DFT results

## bare TiN(100) versus amorphous SiO2 with 4.1 OH per nm², initial uptake of HfCl4 after the inhibitor (dimethylamino)trimethylsilane (100 Pa; a layer with a one-molecule gap in each cell wherever it stays), precursor at 10 Pa
transition-state theory on rev-vdW-DF2//r2SCAN+rVV10 (no better than guessing on published processes) results
remark: this method missed its lab check on sticking probabilities; first steps on ideal surfaces, not a film's selectivity; one patch of a glass that a learned potential made; the slab has a lower form; this approach missed its lab check on selectivity; uptake on SiO2 may be too high; uptake on TiN(100) may be too high
log10 of the uptake rate on TiN(100) over that on SiO2 (150 °C): 3.1
log10 of the uptake rate on TiN(100) over that on SiO2 (250 °C): 3.4